DFT results

[r2SCAN-D4//ωB97X-D3(BJ)] gaseous W(PH3), name: (phosphine)tungsten (remark: not checked against measurements; a ground state's spin is unsure; the neutral has a lower form; this method's vertical and adiabatic electronic energies are in an impossible order, so at least one is poor): adiabatic EA (anion rearranges during geometry optimization) = 2.26 eV
[ωB97M-V//ωB97X-D3(BJ)] gaseous La(NEtMe)2, name: bis(ethylmethylamido)lanthanum (remark: not checked against measurements): EA (adiabatic) = 0.61 eV